Calculated properties

Q: What does HSEsol give for tetragonal TaIr<sub>4</sub>Al<sub>5</sub> in P4/mmm, No. 123?
A: The cell volume per atom is 13.7 Å³ per atom.

Q: What does r²SCAN give for rhombohedral Al<sub>2</sub>AsSb in R3m, No. 160 (under uniaxial strain of -0.5% in the [11-20] direction)?
A: The strain energy E<sub>s</sub> is 0.204 meV/atom and the uniaxial stress σ (positive in tension) is -0.492 GPa.